Computed values

compound	symmetry	case	functional	remark	DOS within ~0.4 eV of EF [states/eV per atom]
HfTaNbC3	#156	Nb-site Zr, on 1 of 4 sublattice sites	r²SCAN	-	0.263
Mo3B2	#127	neutral B vacancy, 30-atom simulation cell	GGA-PBE	-	0.535
Cu6PtGa	#123	neutral Pt vacancy, 32-atom simulation cell	GGA-PBE	-	0.340
RuPt	C2/m	-	r²SCAN	-	1.260
TiTaSi4	#38	neutral Si vacancy (site 1 of 4), 30-atom simulation cell	GGA-PBEsol	-	0.317
SrAuSi3	#107	neutral antisite Si on the Au sublattice, 25-atom simulation cell	RPBE	-	0.251
Si4C3Ge	P-4m2	-	PBE+SOC	-	0.169
ordered Zr0.75Ti0.25Te2	#10	-	PBE+D3(BJ)	doubtful: the average over energy may be far from the value at the Fermi level itself, and can even change the other way	0.373
CuBiOTe	#129	-	SCAN	-	0.127
rutile-type ruthenium oxide	-	neutral native O interstitial, 24-atom simulation cell	AM05	-	0.612
diplatinum silicide (Pt2Si)	#157	neutral antisite Pt on the Si sublattice (site 2 of 2), 27-atom simulation cell	SCAN	-	0.406
Sc2PBr3	#123	neutral antisite P on the Br sublattice (2-fold site), 24-atom simulation cell	LDA	-	0.329